Simulation summary

rhombohedral LaCo2Al [No. 166] by HSE12s => magnetic moment 0.95 μB per atom
hexagonal SrCuBi [No. 187] by PET-OMat-S (machine-learned potential) => volume 28.5 Å³ per atom
monoclinic Ca3AsF3 [No. 11] by GAM (remark: doubtful) => mean electronic relative permittivity 4.482, long-wavelength refractive index (mean over directions) 2.117
monoclinic Au2AgCuIn2 [No. 5] by HSE06 => density of states within about 0.2 eV of the Fermi level 0.192 states/eV per atom
hexagonal CdPbSSe [No. 187] by rev-vdW-DF2 (remark: without LO-TO splitting) => highest zone-center phonon 223 cm⁻¹
tetragonal LaPdGa2Si [No. 107] by r2SCAN => volume 19.4 Å³ per atom
cubic ScTiAl4 [No. 216], lattice fixed to that of ScHfAl4 by PBEsol => lowest optical phonon at the zone centre (negative if imaginary) 131.6 cm⁻¹
monoclinic In2BNP2 [No. 8], uniaxially strained by -0.75% along [001] by r2SCAN => lattice constant a 11.86 Å, lattice constant b 3.610 Å, lattice constant c 5.255 Å, density 5.131 g/cm³, mean distance to the nearest neighbour 1.934 Å, shortest distance from In to its first shell of neighbours 2.203 Å
monoclinic InGaV2O8 [No. 12] by HSE06 => calculated smallest direct gap 4.900 eV
monoclinic Ta2NbGeSi5 [No. 5] by HSE06 => calculated band gap 0.00 eV
tetragonal V4CrFe [No. 123] by HSEsol (remark: without LO-TO splitting) => highest zone-center phonon 381 cm⁻¹
L11 PtCu [No. 166], +3% biaxial strain parallel to (11-20) by HSE06 => volume 14.3 Å³ per atom
Pb5STe4 [C2/m] by HSE12 => calculated band gap 1.24 eV
orthorhombic Si2S [No. 63], at a pressure of 2 GPa by LDA => volume 19.4 Å³ per atom
trigonal ZrVS3Te [No. 156] by r2SCAN+rVV10 => formation energy -1.17 eV per atom
tetragonal Ba3Hf2O7 [No. 139], -0.75% biaxial strain parallel to (100) by r2SCAN => energy relative to the unstrained cell 1.641 meV/atom, mean in-plane stress, positive in tension -2.264 GPa
tetragonal HfPt2Si2 [No. 139] by HISS+SOC => calculated band gap 0.00 eV
trigonal IrPt2Al2 [No. 164], at a pressure of 10 GPa by vdW-DF3-opt1 => calculated band gap 0.00 eV
A15 V3Ir [Pm-3n], -3% uniaxial strain along [001] by r2SCAN => lowest optical phonon at the zone centre (negative if imaginary) 138.1 cm⁻¹
tetragonal Rh5Pt [No. 123], lattice fixed to that of Pd5Pt by r2SCAN => mean distance to the nearest neighbour 2.735 Å, mean distance from the Rh site to its 12 nearest neighbours 2.759 Å
TaSi3C4 [R3m] by OFR2 => formation energy -0.10 eV per atom
rhombohedral BaRhAu2 [No. 166] by PBEsol => lowest optical phonon at the zone centre (negative if imaginary) 48.93 cm⁻¹, resistivity from phonons at 300 K (in the basal plane) 20.54 μΩ cm, resistivity from phonons at 300 K (along c) 120.5 μΩ cm, electron-phonon coupling constant λ 0.364, electrons' mean free path at 300 K 6.407 nm
tetragonal Ti3Si [No. 139] by r2SCAN => phonon-limited resistivity at 300 K 44.3 μΩ cm
rhombohedral CaPbSSe [No. 160] by LDA => calculated band gap 1.40 eV